LiMg$_6$ScO$_8$ (Fm-3m); r2SCAN+rVV10; bulk modulus 157 GPa